Simulation summary

Calculations on Er on C's site in 3C-SiC (space group F-43m) with r2SCAN (remark: a lower state may be missing; the spin is unsure) yield a number of unpaired non-4f electrons (q = 0) of 1.